Calculated properties

With r2SCAN+rVV10, we obtain for triclinic C6H12Cl4N2O2Sn in P-1 a m*_DOS (electrons) of 3.1 m0, a NC (300 K) of 1.4e+20 cm^-3, an energy distance from the lowest conduction band to the next of 0.03 eV, a mh* of 5.8 m0, a hole DOS mass mdh of 6.1 m0 and a hole effective density of states (Nv) at 300 K of 3.8e+20 cm^-3.
Calculations on monoclinic Rh7Bi4S4 in C2/m with r2SCAN meta-GGA yield a 4d-projected electron count per Rh site in the occupied bands of 8.3, a DOS-weighted average of E − EF over occupied Rh 4d states of -2.63 eV, a 6s-projected electron count per Bi site in the occupied bands of 1.8, a DOS-weighted average of E − EF over occupied Bi 6s states of -11.45 eV, a 6p-projected electron count per Bi site in the occupied bands of 2.9 and a DOS-weighted average of E − EF over occupied Bi 6p states of -3.57 eV.
With r2SCAN+rVV10, we obtain for Nd3AgSiSe7 in P63 a mean Bader charge on silver atoms of 0.13 e, a mean Bader charge on neodymium atoms of 1.89 e, a mean Bader charge on silicon atoms of 2.24 e and a mean Bader charge on selenium atoms of -1.15 e.
With r2SCAN meta-GGA, we obtain for LaGaSi in Pmma an ε2^inter(3 eV) of 15 and an ε2^inter(5 eV) of 7.8.